According to LAK on r2SCAN geometries, a Zn atom (bonded to 5 O; to 4 O without the defect; 3.70 Å from the defect) at interstitial H (charge -1; as H on metal; nearest metals In at 1.9 Å, Zn at 2.1 Å, Ga at 2.1 Å, Zn at 2.3 Å and In at 3.1 Å) in non-crystalline InGaZnO₄ (remark: such values missed their lab check; a learned potential made the glass; usually not the lowest form at this charge) has a C_Q(⁶⁷Zn) of -23.5 MHz.
At the a mean-field microkinetic model on optB88-vdW//rev-vdW-DF2 (worse than guessing on published processes) level, thermal ALD of RuSi on Ru/Si-terminated CsCl-type RuSi(110) from Ru(Me-amd)2(CO)2, then SiCl4, then H2 (doses: 10 Pa for 2 s then 100 Pa for 10 s then 100 Pa for 10 s, with 5 s purges, Me-amd: N,N'-dimethylacetamidinate) (remark: this model missed its lab check; growth from the precursor alone may be false; the model has no sink for the precursor's carbon, so any that stays limits growth; saturation is unsure, as dense layers rebuild the surface; no growth of RuSi, with solid Si3N4 favoured; that may be false, as this functional puts deposition too far uphill; not yet steady) shows a net areal density of Ru atoms added per cycle at 100 °C of 0.00 atoms/nm² and a net areal density of Si atoms added per cycle at 100 °C of 0.017 atoms/nm².
At the CCSD(T)//ωB97X-D3(BJ) level, the gas-phase dissociative ionization e⁻ + TeHMe → TeH + CH3⁺ + 2 e⁻ (remark: not checked against measurements) shows an Eth (thermochemical, 0 K) of 11.98 eV.
At the DFT (PBEsol) level, GaN:Zn,Zr (16.7 and 16.7 cat%, respectively), layered hexagonal structure with the layers fixed flat (cell and ions relaxed to zero stress, single Ga₃₂Zn₈Zr₈N₄₈ SQS cell) (remark: not checked against measurements) shows an a-axis length of 3.396 Å and a c-axis lattice constant of 4.706 Å.
At the r2SCAN + T-matrix and Boltzmann transport level, a Zn substitutional on Sn (Zn_Sn) in rutile SnO₂ (direction-averaged, q = -2, n_def = 1e20 cm⁻³, carrier-phonon scattering not included) (remark: this method missed its lab check on dopants that give free carriers; the defect's scattering is probably a little low; the change in the bonds probably reaches beyond the atoms calculated) shows a κ_lat at 300 K with the defect modeled as a pure force-constant perturbation of 34.3 W/m·K.
At the r2SCAN meta-GGA level, the recoil ejection of CuF from the surface of F/Cu(111) at a coverage of 9.1 atoms/nm² (kick along the outward normal to the group CuF as a whole with ligands that it shared with its neighbours, which has 9 Cu-Cu, 1 Cu-F and 2 F-Cu bonds to the surface and whose Cu lies 1.33 Å below the highest atom, 0.66 nm² cell at 0 K) (remark: this method missed its lab check on differences between elements' cohesive energies) shows a single-point removal energy of neutral CuF with no geometry optimization of 4.90 eV.
According to scalar-relativistic CCSD(T), an isolated pair of neutral Co and Pd atoms (lowest electronic state found, head-on collision, by centre-of-mass energy) (remark: not checked against measurements) has a classical turning point at 30 eV of 1.289 Å, a classical turning point at 100 eV of 1.038 Å, a classical turning point at 300 eV of 0.814 Å, a classical turning point at 1000 eV of 0.605 Å and a classical turning point at 3000 eV of 0.4311 Å.
According to PBEsol ΔSCF on r2SCAN+rVV10 geometries, a Cl atom (in Cl2MoO; bonded to Mo; accepting an H bond from O; one of 2 alike) of the adsorbed product of the step O-H* + O-MoOCl3* → (O)2MoOCl2* + HCl (earlier: MoOCl4 binds at O-H and loses Cl as HCl) on amorphous SiO2 with 4.1 OH per nm² (coverage 0.69 per nm²) (remark: not checked against measurements; one small patch, and a learned potential made the glass; the surface is metastable, as it has a lower form; the product may have lower forms) has a Cl 2p3/2 binding energy minus that of Cl bonded to Mo in gaseous MoOCl₄ of -0.83 eV.
At the optB88-vdW//rev-vdW-DF2 level, CH₃NHC* dissociation to CH₂NHC* + H* at the (10-11) surface of ruthenium (remark: the same calculation in rev-vdW-DF2 missed its lab check) shows a forward barrier Ea,fwd, referenced to the adsorbed reactant of 0.87 eV.
According to rev-vdW-DF2//r2SCAN+rVV10, MoCl5 adsorbed on a full inhibitor layer of 1,2,4-triazole (bound by triazole → C2H3N3*; 2.7 per nm²), less one molecule per cell, on bare W(110) (1.48 nm² cell) (remark: not checked against measurements) has a molecular E_ads, negative for exothermic adsorption of -6.20 eV.
At the HSE06 hybrid DFT level, Ru in an interstitial position (Ruᵢ) in corundum (Al₂O₃) (M_tot = 2 μ_B at q = 0, M_tot = 1 μ_B at q = -1) (remark: the spin is unsure; a lower electronic state was found; one charge is never the lowest (negative U); one vibration describes it poorly; from an extrapolated curve; such barriers missed their lab check, and real ones can be far lower) shows a classical activation energy for electron capture at charge 0, from the CC diagram of 0.66 eV, an activation barrier for capture of an electron at charge 0, Marcus model of 0.18 eV and a Marcus barrier height for hole trapping at the defect with charge -1 of 1.25 eV.
According to scalar-relativistic Hartree-Fock, a two-atom system of uncharged Y and Nb in free space (lowest unrestricted SCF solution located) (remark: unlike r2SCAN's) has a net number of unpaired spins at a separation of 2 Å of 4 and a net number of unpaired spins at a separation of 2.2 Å of 6.
At the r2SCAN+rVV10 level, WCl5 adsorbed on Si(111), with one H on each top Si atom (coverage 0.87 per nm², intact) shows a minimum W-H distance between adsorbate W and surface H of 2.15 Å and a largest change in W–Cl bond distance upon adsorption of 0.038 Å.
According to ωB97M-V//ωB97X-D3(BJ), the gas-phase oxidative addition Ru(acac)2(CO) + NH3 → RuH(acac)2(NH2)(CO) (acac: acetylacetonate) has a transmission coefficient κ (Eckart tunneling, highest TS, 100 °C) of 2, a transmission coefficient κ (Eckart tunneling, highest TS, 200 °C) of 1.5, a transmission coefficient κ (Eckart tunneling, highest TS, 300 °C) of 1.3 and a transmission coefficient κ (Eckart tunneling, highest TS, 400 °C) of 1.2.
At the rev-vdW-DF2 level, the reaction MoH2Cp2* → MoH2(Cp)* + (Cp)* on Mo(110) precovered with 1.1 (Cp) per nm² (surface cell area 1.75 nm²) (remark: this method missed its lab check on clean surfaces' barriers; the barrier may be far too high, as the path may not begin at the reactant's lowest pose) shows an apparent activation energy relative to the gas-phase reactant of -3.83 eV.
At the RPBE//rev-vdW-DF2 level, the reaction Ir(EtCp)* → Ir(cyclo[C(CHCH3)CHCHCHCH])* + H* on Ir(111) shows a forward barrier Ea,fwd, referenced to the adsorbed reactant of 0.95 eV.
At the RPBE//rev-vdW-DF2 level, loss of one Cl atom from adsorbed Ta(CH₃)Cl to the surface, forming Ta(CH₃)* and Cl*, on Al-terminated Al₃Ta(110) (remark: this method puts whole depositions too far uphill) shows a ΔE of reaction with adsorbates at infinite separation of 0.65 eV.
At the rev-vdW-DF2 with spin-orbit coupling level, an R-stacked MoSe₂(top)/WSe₂(bottom) bilayer in the AbA BcB registry (stacking read from the bottom up, capitals denote anions, lattice-matched by strain, electrostatically doped in a symmetric double-gate geometry, carrier temperature 300 K, ions clamped) (remark: not checked against measurements; rough if the carriers fill a light pocket) shows a Fermi-level offset EF − Ev at a p-type sheet carrier concentration of 3×10¹³ cm⁻² of -80 meV, a Fermi-level offset EF − Ev at a p-type sheet carrier concentration of 1×10¹³ cm⁻² of -41 meV, a Fermi-level offset EF − Ev at a p-type sheet carrier concentration of 0.3×10¹³ cm⁻² of 1 meV, a Fermi energy measured from the conduction band edge at a sheet electron density of 0.3×10¹³ cm⁻² of -50 meV, a Fermi energy measured from the conduction band edge at a sheet electron density of 1×10¹³ cm⁻² of -15 meV and a Fermi energy measured from the conduction band edge at a sheet electron density of 3×10¹³ cm⁻² of 25 meV.
At the r2SCAN meta-GGA level, an In atom (neighbours O at 2.12, 2.14, 2.17, 2.24 and 2.45 Å; nearest metal Ga at 3.09 Å; 2.21 Å from the defect) with the most spin in its sphere at an O vacancy (charge +1; the missing O was bonded to 2 In and 2 Ga; nearest metals Ga at 2.1 Å, In at 2.2 Å, In at 2.2 Å, Ga at 2.6 Å and Ga at 3.1 Å) in amorphous ternary oxide containing indium and gallium in a mole ratio of 1 to 5 (remark: a learned potential made the glass; this form is never the stable one in HSE06) shows a local s spin magnetization inside the PAW sphere of 0.065 electrons, a p component of the local spin magnetization in the PAW sphere of 0.034 electrons and a local d spin magnetization in the PAW sphere of 0.007 electrons.
At the PW6B95-D3(BJ)//ωB97X-D3(BJ) level, the product complex for the gas-phase ligand-exchange reaction NbCl₅ + Al(CH₃)₃ → Nb(CH₃)Cl₄ + Al(CH₃)₂Cl (spin multiplicity 1) (remark: not checked against measurements) shows a relative enthalpy at 298 K (vs. separated reactants) of -124.7 kJ/mol.
At the harmonic transition-state theory on optB88-vdW//rev-vdW-DF2 level, the elementary step SiClF₂* + * → SiClF* + F* on tetragonal MoSi₂(112) with Si termination (remark: the same calculation in rev-vdW-DF2 missed its lab check on barriers; the saddle has no imaginary mode on a rigid slab) shows a base-10 logarithm of the forward reaction rate constant in s⁻¹ at 200 °C of 7.2, a base-10 logarithm of the forward reaction rate constant in s⁻¹ at 300 °C of 8.1, a base-10 logarithm of the forward reaction rate constant in s⁻¹ at 400 °C of 8.7 and a log10 of the reverse rate constant in s⁻¹ at 300 °C, per site at unit coverages of 7.8.
At the B2GP-PLYP-D3(BJ)//ωB97X-D3(BJ) level, the loss of NCO from MgCl(NCO) to give MgCl in the gas phase (remark: not checked against measurements) shows a ΔE_diss(0 K) of 4.80 eV.
According to r2SCAN+rVV10//rev-vdW-DF2, SiFN(CH3)2 adsorbed on Si-terminated NbSi2(10-12) (remark: the same calculation in rev-vdW-DF2 missed its lab check) has a formation energy relative to CH₄(g), NH₃(g), SiH₄(g), HF(g) and H₂(g) of -0.84 eV.
According to r2SCAN on r2SCAN+rVV10 geometries, a free-standing Hf₀.₅Zr₀.₅O₂ slab (parent phase: polar orthorhombic Pca21, orientation: (001), cation layers: 6) ([001] polar axis, Hf and Zr on alternating atomic planes, coverage per 26 Å² of 1 NH₂⁻ (positive face) and 1 H⁺ (negative face)) (remark: not checked against measurements; sensitive to the arrangement of H) has a vacuum level on the side the polarization points toward minus that on the opposite side of -1.24 eV.
According to DFT-LDA, rutile TiO₂ with 2 Ga_Ti and 1 V_O per 24-f.u. cell (lowest arrangement found, stress-free, space group Amm2, the ideal rutile cell's axes a ≤ b) (remark: the same calculation in r2SCAN+rVV10 missed its lab check; the cell is polar, so this may be a frozen ferroelectric's response; undoped rutile TiO2 comes out much too soft) has a soft-mode frequency (E ∥ a) of 108 cm-1, a polar soft-mode frequency ωSM along b of 108 cm-1, a frequency of the c-polarised soft phonon of 77 cm-1, a relative contribution of the soft mode to the lattice dielectric constant along a of 0.15, a fraction of the b-axis ionic permittivity due to the soft mode of 0.15 and a proportion of the ionic dielectric response along c arising from the soft phonon of 0.45.
According to ωB97X-D3(BJ), the transition state of the gas-phase ligand exchange Si(CH3)3(N(CH3)2) + AlCl3 → SiCl(CH3)2(N(CH3)2) + Al(CH3)Cl2 (singlet PES) has an interatomic distance R(Si-C) of the cleaving bond of 2.97 Å, a Si–C Mayer BO (bond being broken) of 0.14, an interatomic distance R(Al-Cl) of the cleaving bond of 2.17 Å, an Al–Cl Mayer BO (bond being broken) of 0.90, a r(Si–Cl) for the bond being formed of 3.25 Å and a forming-bond Si-Cl Mayer BO of 0.14.
At the r2SCAN meta-GGA level, Co in an interstitial position (Coᵢ) in wurtzite AlN in P6₃mc (lowest-energy structure on the migration pathway) (remark: the supercell may bias an open shell's anisotropy; not checked against measurements) shows a lowest diagonal component of the elastic dipole tensor in its principal axes, for charge state +1 and a Fermi level at the valence band edge (positive if it swells the crystal) of 10.0 eV, an elastic dipole tensor, middle principal component, q = +1, EF at VBM, positive if the defect expands the lattice of 10.0 eV and a largest principal value of the elastic dipole tensor in charge state +1 with the Fermi level at the VBM (positive for lattice expansion) of 13.1 eV.
At the r2SCAN-D4//ωB97X-D3(BJ) level, the gas-phase dissociative ionization e⁻ + AlMe2(NH2) → AlMe(NH2)⁺ + CH3 + 2 e⁻ (remark: not checked against measurements) shows an Eth (thermochemical, 0 K) of 9.82 eV.
At the LAK level, Al on N's site in a stack of orthorhombic Hf0.5Zr0.5O2 between TiN(111) electrodes (in the electrode's outer plane at interface 1, at a site bonded to 6 Ti, 6.3×10¹³ per cm²) (remark: one site in one model; the defect moves or rebonds away from this site; includes another atom's leaving its site; includes a wider rearrangement of the stack; the oxide holds a little charge at the Fermi level; only its sign was checked against measurements) shows an electron Schottky barrier shift (positive if the effective work function rises) of -0.01 eV.
According to r2SCAN meta-GGA, monoclinic (P21/c) HfO2 with Al on 6.25% of the cation sites and compensating vacancies on 1.56% of the O sites (clamped to the polar phase's (001) plane at -3% biaxial strain, in its own lowest orientation, one quasi-random Hf30Al2O63 cell) (remark: not checked against measurements) has a minimum pseudocubic lattice parameter of 4.860 Å, an intermediate axis length of the pseudocubic unit cell of 5.086 Å and a longest pseudocubic lattice parameter of 5.394 Å.
At the r2SCAN+rVV10 level, the reaction H2Se(g) → SeH* + H* (dissociative adsorption) at two bonded surface atoms (bare Ge and bare Ge) on otherwise H-saturated Ge(110) (1.36 nm² surface cell) (remark: not checked against measurements) shows a reactant adsorption energy (negative if bound) of -0.73 eV and an overall reaction energy, from the separated reactants to the product of -2.05 eV.
According to r2SCAN+rVV10 on r2SCAN geometries, one impact of a neutral 6.8 eV Xe atom on adsorbate-free Pt(111) (polar angle of incidence 45°, impact parameters of 1.30 Å and 0.93 Å with respect to two first-layer Pt atoms, surface temperature 0 K, evaluated when the force on the projectile peaks) (remark: not checked against measurements; one trajectory, not a mean) has a potential energy relative to the slab at rest and the projectile at infinity of 2.54 eV.